r2SCAN+rVV10 gives GaN(101̄0) passivated by one OH on each outermost Ga and one H on each outermost N, with 8.1 HF per nm² adsorbed (0.99 nm² cell) (remark: a rebuilt layer, which a real surface needn't reach; from a provisional projection) a mean F-Ga ICOHP for added fluorine bonded to 1 Ga of -5.75 eV and an ICOBI-derived mean bond order of F–Ga bonds formed by added F having 1 Ga in the first coordination shell of 0.50.